Simulation summary

crystal  system  method  remark  minimum energy thermochemically required for the reaction at 0 K [eV]
electron-impact cracking of HfCl(OH) gas to Hf(OH)⁺ + Cl + 2e⁻  -  r²SCAN-D4//ωB97X-D3(BJ)  not checked against measurements; the spin-orbit correction may lower a closed shell slightly too much  11.65
gas-phase dissociative ionization e⁻ + InMe(NMe2)2 → InMe(NMe2) + NMe2⁺ + 2 e⁻  -  r²SCAN-D4//ωB97X-D3(BJ)  not checked against measurements; a ground state's spin is unsure; the ion is taken intact, though it has a lower isomer  10.77
the gas-phase dissociative ionization e⁻ + Si(NC4H8) → Si⁺ + NC4H8 + 2 e⁻  ligand: pyrrolidino  ωB97M-V//ωB97X-D3(BJ)  not checked against measurements  11.78
gas-phase dissociative ionization e⁻ + Cl2 → Cl⁺ + Cl + 2 e⁻  parent molecule: chlorine  PBE0-D3(BJ)//ωB97X-D3(BJ)  -  15.46
the gas-phase dissociative electron attachment e⁻ + TeBr(NH2) → TeBr⁻ + NH2  -  r²SCAN-D4//ωB97X-D3(BJ)  not checked against measurements  -0.08
I⁻ + CFBr2⁺ ion-pair channel of gas-phase CFBr2I under electron impact  -  B2GP-PLYP-D3(BJ)//ωB97X-D3(BJ)  not checked against measurements  6.90
gas-phase dissociative ionization e⁻ + SiF4(thf) → SiF4⁺ + THF + 2 e⁻  thf: tetrahydrofuran  ωB97M-V//ωB97X-D3(BJ)  not checked against measurements  15.40
gas-phase dissociative ionization e⁻ + tBuOH → tBu + OH⁺ + 2 e⁻  parent molecule: tert-butanol  ωB97M-V//ωB97X-D3(BJ)  -  17.01
the gas-phase dissociative electron attachment e⁻ + TeH(NHMe) → Te(NHMe) + H⁻  -  ωB97M-V//ωB97X-D3(BJ)  not checked against measurements  1.78
gas-phase dissociative electron attachment e⁻ + SnMe(OMe)2 → SnMe(OMe)⁻ + OCH3  -  r²SCAN-D4//ωB97X-D3(BJ)  not checked against measurements  1.04
gas-phase dissociative electron attachment e⁻ + Zr(NMe2)2(OH) → Zr(NMe2)2 + OH⁻  -  ωB97M-V//ωB97X-D3(BJ)  not checked against measurements; a ground state's spin is unsure; spin-contaminated  3.89
Mo⁻ + O channel of DEA to gaseous MoO  -  r²SCAN-D4//ωB97X-D3(BJ)  not checked against measurements  5.01
the gas-phase dissociative ionization e⁻ + TaMeCl2 → TaCl2⁺ + CH3 + 2 e⁻  -  B2GP-PLYP-D3(BJ)//ωB97X-D3(BJ)  not checked against measurements; a ground state's spin is unsure  10.72
electron-impact cracking of MoSF3 gas to MoSF2⁺ + F + 2e⁻  -  PBE0-D3(BJ)//ωB97X-D3(BJ)  not checked against measurements  13.54
the gas-phase dissociative ionization e⁻ + H2CS → CH2 + S⁺ + 2 e⁻  -  ωB97M-V//ωB97X-D3(BJ)  not checked against measurements  16.04
gas-phase dissociative ionization e⁻ + RhCp(SMe2) → Rh(SMe2)⁺ + Cp + 2 e⁻  -  r²SCAN-D4//ωB97X-D3(BJ)  not checked against measurements; a ground state's spin is unsure  9.47
electron-impact cracking of WFCl3 gas to WCl3⁺ + F + 2e⁻  -  B2GP-PLYP-D3(BJ)//ωB97X-D3(BJ)  not checked against measurements; a ground state's spin is unsure  13.24
the gas-phase dissociative electron attachment e⁻ + InHFCl → InHF⁻ + Cl  -  B2GP-PLYP-D3(BJ)//ωB97X-D3(BJ)  not checked against measurements  1.88
gas-phase dissociative electron attachment e⁻ + TiF4(py) → TiF3(py)⁻ + F  py: pyridine  B2GP-PLYP-D3(BJ)//ωB97X-D3(BJ)  not checked against measurements; a ground state's spin is unsure  4.42
the gas-phase ion-pair formation e⁻ + Sn(vinyl)2 → Sn(vinyl)⁺ + C2H3⁻ + e⁻  -  PBE0-D3(BJ)//ωB97X-D3(BJ)  not checked against measurements  8.94
gas-phase dissociative ionization e⁻ + FeCp → Fe + Cp⁺ + 2 e⁻  -  CCSD(T)//ωB97X-D3(BJ)  not checked against measurements; a ground state's spin is unsure  11.11
gas-phase ion-pair formation e⁻ + Hf(MeCp)2Me → Hf(MeCp)2⁺ + CH3⁻ + e⁻  -  B2GP-PLYP-D3(BJ)//ωB97X-D3(BJ)  not checked against measurements  8.44
gas-phase dissociative electron attachment e⁻ + SiH2Me2 → SiHMe2 + H⁻  -  ωB97M-V//ωB97X-D3(BJ)  not checked against measurements  3.25
the gas-phase dissociative electron attachment e⁻ + InOCl → InCl + O⁻  -  B2GP-PLYP-D3(BJ)//ωB97X-D3(BJ)  not checked against measurements  0.81
O⁻ + SOCl2⁺ ion-pair channel of gas-phase SO2Cl2 under electron impact  -  CCSD(T)//ωB97X-D3(BJ)  not checked against measurements  13.37
gas-phase dissociative electron attachment e⁻ + IrMeF → IrF + CH3⁻  -  PBE0-D3(BJ)//ωB97X-D3(BJ)  not checked against measurements; includes a large, rough spin-orbit shift; a ground state's spin is unsure  2.93
dissociative (e,2e) reaction of gas-phase RuO2Cl2 leading to neutral RuO2Cl and the Cl⁺ ion  -  r²SCAN-D4//ωB97X-D3(BJ)  not checked against measurements  15.57
gas-phase dissociative ionization e⁻ + CuCl(PMe3) → Cu(PMe3) + Cl⁺ + 2 e⁻  -  ωB97M-V//ωB97X-D3(BJ)  not checked against measurements  18.18
CH2F + Br⁻ channel of DEA to gaseous CH2FBr  -  B2GP-PLYP-D3(BJ)//ωB97X-D3(BJ)  not checked against measurements  -0.40
the gas-phase dissociative ionization e⁻ + SnH2(NH3) → SnH(NH3) + H⁺ + 2 e⁻  -  PBE0-D3(BJ)//ωB97X-D3(BJ)  not checked against measurements  16.29
gas-phase ion-pair formation e⁻ + SeH(SMe) → SeH⁻ + SMe⁺ + e⁻  -  PBE0-D3(BJ)//ωB97X-D3(BJ)  not checked against measurements  9.39
the gas-phase dissociative electron attachment e⁻ + ReOCl3 → ReCl3⁻ + O  -  r²SCAN-D4//ωB97X-D3(BJ)  not checked against measurements; a ground state's spin is unsure  4.35